DFT results

Crystal, Case, Method, Remark, d(Ru–B_ads) [Å]
"bare, unpassivated (110) RuAl", "surface Ru atom (bonded to 2 H, 6 Al and 4 Ru, and to B of the adsorbate; 0.3 Å above the adsorbate-free surface's top heavy atom) beside intact adsorbed B2H6, coverage 1.00 per nm²", r²SCAN+rVV10, "at best metastable, as a reacted form is lower", 2.15